DFT results

Within PET-OMAD-S (machine-learned potential), the Pt5Cu4(100) surface [I4/mmm] (8.1 Å film) is found to have a surface energy per unit area of 1.91 J m-2.
the YAu8Al2(110) surface [C2/m] (8.1 Å film) was studied in DFT-HSE06 (remark: doubtful: it includes the strain energy of another functional's geometry), where its surface energy per unit area equals 0.95 J m-2.
Within DFT-r2SCAN, the MgYNi2Ga2(11-20) surface [P-3m1] (8.3 Å film) is found to have a surface energy per unit area of 1.48 J m-2.
Within EAM (force field), the Ti5Co4Al(110) surface [P4/mmm] (4.1 Å film) is found to have a surface energy per unit area of 1.62 J m-2.
the Pd4In3Al(110) surface [P4/mmm] (8.9 Å film) was studied in SevenNet-0 (machine-learned potential), where its surface energy per unit area equals 0.68 J m-2.
Within DFT-HSE06, the TiVInC(11-20) surface [P63mc] (4.6 Å film) (remark: doubtful: it includes the strain energy of another functional's geometry) is found to have a surface energy per unit area of 2.14 J m-2.
the PtGaGe(110) surface [F-43m] (10.5 Å film) was studied in r2SCAN+SOC, where its surface energy per unit area equals 1.09 J m-2.
the NaH3ZnO3(110) surface [P42bc] (7.6 Å film) was studied in DFT-HSE06, where its surface energy per unit area equals 0.61 J m-2.
the RhCo5Ni2(100) surface [Pmmn] (6.0 Å film) was studied in DFT-r2SCAN (remark: doubtful: it includes the strain energy of another functional's geometry), where its surface energy per unit area equals 2.16 J m-2.
The (100) surface of Cs2AuBr7 [I4/mmm] (15.9 Å film) was studied in PET-OMAD-S+D3(BJ) (machine-learned potential), where its surface energy per unit area equals 0.22 J m-2.
Within DFT-r2SCAN, the LaIrAl2(001) surface [Cmcm] (14.6 Å film) is found to have a surface energy per unit area of 1.39 J m-2.
Within HSE12s, the Zr3PtCu2Al3(10-10) surface [P-62m] (22.7 Å film) (remark: doubtful: it includes the strain energy of another functional's geometry) is found to have a surface energy per unit area of 2.17 J m-2.
Within PET-MAD-S 1.6+D3(BJ) (machine-learned potential), the (11-20) surface of In5NP4 [R3m] (6.1 Å film) is found to have a surface energy per unit area of 0.85 J m-2.
The (110) surface of SrAgBi [F-43m] (12.5 Å film) was studied in DFT-PBEsol, where its surface energy per unit area equals 0.62 J m-2.
Within PET-OMat-S (machine-learned potential), the RhNiZn2(110) surface [Fm-3m] (6.2 Å film) is found to have a surface energy per unit area of 1.54 J m-2.
Within DFT-r2SCAN, the In5As3Sb2(100) surface [C2/m] (9.3 Å film) (remark: doubtful: it includes the strain energy of another functional's geometry) is found to have a surface energy per unit area of 0.48 J m-2.
Within PET-MAD-S 1.6 (machine-learned potential), the MgCu6Zn6(10-11) surface [P6/mmm] (3.8 Å film) is found to have a surface energy per unit area of 1.37 J m-2.
the ZrNbSn(100) surface [I4/mmm] (8.0 Å film) was studied in r2SCAN+D3(BJ)-ATM, where its surface energy per unit area equals 2.25 J m-2.
the TaNb2As(110) surface [I-4] (14.5 Å film) was studied in DFT-r2SCAN, where its surface energy per unit area equals 1.82 J m-2.
Within mBEEF, the HfNbMn2(110) surface [Fm-3m] (4.3 Å film) (remark: doubtful: it includes the strain energy of another functional's geometry) is found to have a surface energy per unit area of 2.00 J m-2.
the TaNb4Si3(101) surface [I4/mcm] (9.0 Å film) was studied in DFT-r2SCAN, where its surface energy per unit area equals 2.29 J m-2.
Within r2SCAN+D3(BJ), the (100) surface of Nb3W4Mo4 [C2/m] (14.3 Å film) (remark: doubtful: it includes the strain energy of another functional's geometry) is found to have a surface energy per unit area of 4.15 J m-2.
the Ca2NBr(11-20) surface [R-3m] (5.5 Å film) was studied in DFT-r2SCAN, where its surface energy per unit area equals 1.00 J m-2.
Within BEEF-vdW, the Ba2Rh(11-20) surface [P-3m1] (6.6 Å film) (remark: doubtful: it includes the strain energy of another functional's geometry) is found to have a surface energy per unit area of 0.41 J m-2.
Within DFT-HSE06, the Nb2Co7(001) surface [C2/m] (11.7 Å film) (remark: doubtful: it includes the strain energy of another functional's geometry) is found to have a surface energy per unit area of 2.23 J m-2.
Within optPBE-vdW, the (10-11) surface of BaMg3 [P63/mmc] (8.2 Å film) (remark: doubtful: it includes the strain energy of another functional's geometry) is found to have a surface energy per unit area of 0.47 J m-2.
the Ga5PAs3Sb(010) surface [Cm] (8.1 Å film) was studied in HISS+SOC (remark: doubtful: it includes the strain energy of another functional's geometry), where its surface energy per unit area equals 0.71 J m-2.
the HfZr4N(110) surface [P-1] (11.1 Å film) was studied in rev-vdW-DF2 (remark: doubtful: it includes the strain energy of another functional's geometry), where its surface energy per unit area equals 2.00 J m-2.
Within PBEsol+D3(BJ), the Ba3AlN3(11-20) surface [P63/m] (8.0 Å film) (remark: doubtful: it includes the strain energy of another functional's geometry) is found to have a surface energy per unit area of 1.31 J m-2.
the Co2N(100) surface [Pnnm] (4.2 Å film) was studied in WC (remark: doubtful: it includes the strain energy of another functional's geometry), where its surface energy per unit area equals 3.04 J m-2.
The (110) surface of HfAs [Cmcm] (10.0 Å film) was studied in DFT-PBEsol, where its surface energy per unit area equals 1.83 J m-2.
the Eu2PBr(10-10) surface [R-3m] (4.9 Å film) was studied in DFT-PBEsol, where its surface energy per unit area equals 0.81 J m-2.